Simulation summary

At the HSE level, V_As near the Al₂O₃/As-terminated GaAs(001) interface (9.4 Å into the GaAs from interface 1, the upper As-terminated (001) face of GaAs against Al2O3, at a site bonded to 4 Ga) (remark: one site in one model; a metastable level; the defect moves or rebonds away from this site; not converged with the cell's size; this method missed its lab check) shows a transition level above valence band of GaAs (-1/-2) of 1.23 eV, a transition level below conduction band of GaAs (-1/-2) of 0.02 eV, a transition level above valence band of amorphous Al2O3 (-1/-2) of 5.14 eV, a transition level below conduction band of amorphous Al2O3 (-1/-2) of 0.29 eV, a transition level above valence band of GaAs (-2/-3) of 0.69 eV and a transition level below conduction band of GaAs (-2/-3) of 0.55 eV.